compound  symmetry  system  method  Debye characteristic temperature from elastic data [K]
GaInPAs  Pmm2  m/n superlattice, m = 1, n = 1  DFT-PBEsol  309.4